Computed values

InGa5BP7 in R3m, rhombohedral was studied in DFT (PBEsol), where its enthalpy of formation equals -0.24 eV atom⁻¹.
Within SevenNet-0 (machine-learned potential), CsAgF3 in I4/mcm is found to have an enthalpy of formation of -1.85 eV atom⁻¹.
TaV3Pd4 in P-1, triclinic was studied in PET-OMAD-S (machine-learned potential), where its enthalpy of formation equals -0.24 eV atom⁻¹.
BaCo2Pb2 in I4/mmm, tetragonal was studied in PET-OMat-S (machine-learned potential), where its enthalpy of formation equals 0.11 eV atom⁻¹.
CoNiGe2 in P21/m, monoclinic was studied in hybrid DFT (HSE06), where its enthalpy of formation equals -0.02 eV atom⁻¹.
IrNi3Ge2 in P3m1, trigonal was studied in DFT (PBEsol), where its enthalpy of formation equals -0.25 eV atom⁻¹.
MoSn2S4Se2 in C2/m, monoclinic was studied in TM (remark: doubtful: it includes the strain energy of another functional's geometry), where its enthalpy of formation equals -0.47 eV atom⁻¹.
NdYIn2Al4 in P4/mmm was studied in MACE-MPA-0 (machine-learned potential), where its enthalpy of formation equals -0.38 eV atom⁻¹.
Within hybrid DFT (HSE06), CuTaNbSb3 in I212121 (remark: doubtful: it includes the strain energy of another functional's geometry) is found to have an enthalpy of formation of -0.21 eV atom⁻¹.
GeSnO2Cl2 in P4mm, tetragonal was studied in DFT (r2SCAN) (remark: doubtful: it includes the strain energy of another functional's geometry), where its enthalpy of formation equals -1.06 eV atom⁻¹.
Within DFT (r2SCAN), KNaSrCaBr6 in R3 is found to have an enthalpy of formation of -2.27 eV atom⁻¹.
Within optB86b-vdW, Ni6AgAu in P4/mmm, tetragonal (FM) (remark: doubtful: it includes the strain energy of another functional's geometry) is found to have an enthalpy of formation of 0.15 eV atom⁻¹.
Within BEEF-vdW, PtGe4 in P3121 is found to have an enthalpy of formation of -0.07 eV atom⁻¹.
NaLuTe2 in P-6m2, hexagonal was studied in PBEsol+D3 (remark: doubtful: it includes the strain energy of another functional's geometry), where its enthalpy of formation equals -0.99 eV atom⁻¹.
Hf2S2TeSe in Pmc21, orthorhombic was studied in SCAN+rVV10 (remark: doubtful: it includes the strain energy of another functional's geometry), where its enthalpy of formation equals -1.48 eV atom⁻¹.
Y8S3 in R-3m, rhombohedral was studied in DFT (PBEsol), where its enthalpy of formation equals -1.13 eV atom⁻¹.